Simulation summary

Compound, Case, Theory, Remark, TS energy relative to separated reactants [eV], "ETS − EIS, with the adsorbed state as initial state (IS) [eV]"
amorphous SiO2 with 4.1 OH/nm², "reaction [C2H3O2]* + RuCp2 → C5H5* + [C2H3O2]Ru(C5H5) (RuCp2 = bis(cyclopentadienyl)ruthenium) at a full inhibitor layer of acetic acid (bound by AcOH + OH* → C2H3O2* + H2O; 3.4 per nm²), A = 1.45 nm² per cell", optB88-vdW//r2SCAN+rVV10, "not checked against measurements; from a constrained structure, not a true saddle; one patch of a glass that a learned potential made; the slab has a lower form", 2.88, 3.75